DFT results

Q: What does HISS give for a carbon-on-silicon substitution in β-Si3N4 (net spin moment: 1 μB for charge -3, 0 μB for charge -4) (remark: one charge is never the lowest (negative U); it has rearranged away from the named sites; the same atoms are lower as another defect; an unsure charge correction; this method missed its lab check)?
A: The charge-state transition level (−4/−3) referenced to the VBM is 5.95 eV and the charge-state transition level (−4/−3) under the CBM is 0.67 eV.

Q: What does r²SCAN+rVV10 give for a freestanding (-111)-oriented monoclinic ZrO2 (P21/c) thin film with a thickness of 6 cation layers (bare slab, 1 Al substituting Zr plus 1 F substituting O per 44 Å², dopants in the outermost cation plane) (remark: this method missed its lab check)?
A: The segregation energy E_seg relative to the slab centre (negative = favourable) is -1.017 eV per Al.

Q: What does r²SCAN on r²SCAN+rVV10 geometries give for one HF molecule in GeO2 glass (at the limiting aperture of a single model cell, centered 1.33 Å from the closest atom of the undeformed glass, with a nearest contact of 1.31 Å from diffusant H to network O) (remark: not checked against measurements; a learned potential made the glass; the gas reacts beyond the saddle; one of the path's saddles is unconfirmed, so the barrier may be too low)?
A: The overall permeation barrier along the optimal minimum-energy path (MEP) through the glass, referenced to the isolated gas species is 0.31 eV and the activation energy for diffusion, from the most stable site to the top of the easiest path through the glass is 0.80 eV.

Q: What does HSE06 (partly with r²SCAN force constants) + T-matrix and Boltzmann transport give for Sc on C's site in 4H-SiC [P63mc] (4H polytype, hexagonal (h) C site, charge +3, 2 unpaired electrons, Sc relaxed off the site, like an interstitial beside a vacancy, no free-carrier scattering, 1e20 defects/cm³, averaged over directions) (remark: the same calculation in r2SCAN missed its lab check on dopants that give free carriers; the defect's scattering is probably a little low; leaves out scattering by the defect's spin or reorientation; from a small supercell, whose images affect the defect strongly)?
A: The lattice thermal conductivity κL at 300 K for a boundary mean free path of 20 nm is 20.8 W m-1 K-1, the lattice thermal conductivity κL at 300 K for a boundary mean free path of 100 nm is 37.9 W m-1 K-1 and the lattice thermal conductivity κL at 300 K for a boundary mean free path of 1000 nm is 62.1 W m-1 K-1.